Simulation summary

TiHf3Li8N8 in P-1
functional: DFT-HSE06
theoretical band gap: 2.68 eV

NbW3Mo2 in Imma, (013) surface
functional: DFT-r2SCAN
E_vac − EF: 4.07 eV

Al8OsW11O48 in P1
functional: DFT-r2SCAN
volume per atom: 15.2 Å3/atom

(20-3) Nb8Al7MnO31F surface in Cm
functional: DFT-r2SCAN
remark: may be polar
surface energy γ: 1.06 J m-2

(001) Cu4NdSr surface in C2/m
functional: DFT-r2SCAN
surface energy γ: 0.71 J m-2

Co4Cu3CsGe2O12 in C2/m
functional: r²SCAN+U
magnetic moment: 0.00 μ_B/atom

W8Hg3Se16 in P-3m1
functional: r²SCAN+rVV10
shear elastic modulus: 25 GPa
Young's modulus of elasticity: 63 GPa

HgCu2SiSe3S in Cm
functional: DFT-r2SCAN
D_calc: 5.99 g/cm^3
formation energy with respect to competing phases: 11 meV atom⁻¹
atomisation energy per atom: 3.32 eV atom⁻¹

W9TeO30 in Pmma
functional: a learned potential, harmonic, on a structure that the potential relaxed and DFT didn't
minimum optical mode frequency at Γ from a machine-learning force field (MLFF, imaginary modes negative): -257 1/cm
ML-potential frequency of the top Gamma-point phonon excluding the LO shift: 1099 1/cm
lowest vibrational wavenumber among modes that double the unit cell (machine-learned force field, negative when imaginary): -257 1/cm
wavenumber of the largest imaginary mode from a machine-learned force field (written as negative, 0 if absent): -257 1/cm
highest phonon frequency from a machine-learned interatomic potential: 1100 1/cm

Os5Ti3Ge2 in R-3m
functional: BEEF-vdW
theoretical lowest direct bandgap: 0.34 eV

NbP in P-6m2, (11-22) surface
functional: DFT-r2SCAN
E_vac − EF: 3.90 eV

Sn3Pt4Zr3Y2K2Te4 in I-4m2
functional: r²SCAN+rVV10
magnetic moment: 0.00 μ_B/atom

AgSrNa in Cmcm
functional: DFT-r2SCAN
bulk modulus B0: 16 GPa

Zn10Mg7As2Te14 in Fmm2
functional: DFT-r2SCAN
formation energy with respect to competing phases: 37 meV atom⁻¹

BaRuS2O8 in C2/m
functional: DFT-HSE06
magnetic moment: 0.00 μ_B/atom

TlTm3V4O16 in P-4m2
functional: DFT-r2SCAN
remark: 4f moments left out
magnetic moment: 0.00 μ_B/atom

TiHf15Mg16N32 in P-4m2
functional: r²SCANh
theoretical band gap: 1.69 eV

MgSn2WO6 in R3
functional: DFT-HSE06
magnetic moment: 0.00 μ_B/atom

(11-20) AlInSe3 surface in P61, against: water
functional: band alignment (HSE06, as a correction to r²SCAN+rVV10)
remark: about 0.4 eV more on a face of like energy
CBM energy above the H⁺/H₂ level at pH 7 (HSE06): 0.22 eV
min(HER margin, OER margin) at pH = 7 (HSE06, most stable surface): 0.22 eV

Ti2NaO4 in Fd-3m
functional: DFT-r2SCAN
formation enthalpy: -2.99 eV atom⁻¹

(121) perovskite lanthanum indate surface
functional: DFT-r2SCAN
H2 adsorption energy ΔE_ads in the molecular state from r2SCAN: -0.13 eV

lithium metathioborate in Pna21
functional: DFT-HSE06
theoretical band gap: 4.39 eV

BaVO3Cl in Pnma, (001) surface
functional: DFT-r2SCAN
surface energy γ: 0.33 J m-2

ZnCuNaSiS4 in I-4
functional: DFT-r2SCAN
D_calc: 3.23 g/cm^3
formation energy with respect to competing phases: 27 meV atom⁻¹
atomisation energy per atom: 3.75 eV atom⁻¹

Hg3Ga2S6 in C2
functional: DD-r²SCANH with spin-orbit coupling
theoretical band gap: 2.03 eV

VAg3Se4 in P-43m
functional: DD-r²SCANH with spin-orbit coupling
excess of the smallest direct bandgap over the fundamental bandgap at the DD-r2SCANH level: 0.26 eV

WSn4Ti15O40 in P1
functional: r²SCANh
theoretical band gap: 1.11 eV

Ru3Tm2Ge5 in Ibam
functional: DFT-r2SCAN
remark: 4f moments left out
magnetic moment: 0.00 μ_B/atom

CsNbWO5F2 in P1
functional: DFT-HSE06
theoretical lowest direct bandgap: 4.62 eV

BiZn7O3F13 in P-1
functional: r²SCAN+rVV10
formation enthalpy: -2.32 eV atom⁻¹

TiBBi in Cmmm
functional: DFT-r2SCAN
magnetic moment: 0.00 μ_B/atom

Al4Zr16C13S7 in P3m1
functional: DFT-r2SCAN
D_calc: 5.48 g/cm^3
formation energy with respect to competing phases: 35 meV atom⁻¹
atomisation energy per atom: 6.83 eV atom⁻¹
total density of states (TDOS) at EF: 0.23 per eV per atom